{"formula": "Y3Rh2PtIn3", "sg": "P-62m", "xc": "PBEsol+DMFT", "largest paramagnetic-state d-shell local moment at long times [μB]": 0.040, "instantaneous d-shell moment (maximum over sites) [μB]": 1.165, "quasiparticle mass enhancement factor m*/mb": 1.023}
{"formula": "Hg3ZnSTe3", "sg": "R3m", "case": "[11-20]–[0001] shear strain: +3.6%", "xc": "PBEsol", "strain energy [meV atom⁻¹]": 1.214, "shear stress component [GPa]": 0.370}
{"formula": "Rb4Al5In", "sg": "Imm2", "case": "(001) biaxial strain, ε = -1%", "xc": "MACE-MPA-0 (machine-learned potential)", "strain energy [meV atom⁻¹]": 0.870, "mean in-plane stress σ∥ (positive = tensile) [GPa]": -0.426}
{"formula": "C6H9N3S2", "sg": "P21", "xc": "r²SCAN+D3(BJ)", "remark": "doubtful", "hole eff. mass (directional harmonic avg.) [m_0]": 7.995}
{"formula": "Zr3Ru3Si2Ge", "sg": "P-62c", "xc": "PET-OMAD-S (machine-learned potential)", "formation enthalpy [eV/atom]": -0.95}
{"formula": "NiPtPdCu", "sg": "F-43m", "xc": "PET-OMat-S (machine-learned potential)", "remark": "without LO-TO splitting", "maximum zone-center phonon frequency (no LO-TO splitting) [cm^-1]": 208}
{"formula": "Sr2SOCl2", "sg": "C2", "xc": "LDA", "cell volume per atom [Å3/atom]": 23.1}
{"formula": "PbMgZnSe3", "sg": "P3m1", "xc": "r2SCAN", "me* [m_0]": 0.63}